Calculations on Pb₂Zr₂N₃F₃ (Pmmm, #47) with PET-MAD-S 1.6 (machine-learned potential) yield a formation energy per atom of -1.7 eV/atom. Calculations on InGa₃Al₂As₆ (Cm, #8) with MACE-MPA-0 (machine-learned potential) yield a formation energy per atom of -0.4 eV/atom. Calculations on Ta3Nb3In2 (Pmm2) with PBEsol yield a formation energy per atom of 0.0 eV/atom. With PET-OMAD-S (machine-learned potential), we obtain for TlSbI₄ (Cmmm, #65) a formation energy per atom of -0.5 eV/atom. Calculations on ScB₃N₄ (Pmm2, #25) with LDA yield a formation energy per atom of -0.8 eV/atom. With PET-OMAD-S (machine-learned potential), we obtain for Ti₃C₂ (R3m, #160) a formation energy per atom of -0.8 eV/atom. With LDA, we obtain for AuNiSn₂ (R3, #146) (remark: doubtful: it includes the strain energy of another functional's geometry) a formation energy per atom of -0.2 eV/atom. With PBE, we obtain for Ba₂SiNbS₆ (P3̄m1, #164) (remark: doubtful: it includes the strain energy of another functional's geometry) a formation energy per atom of -1.3 eV/atom.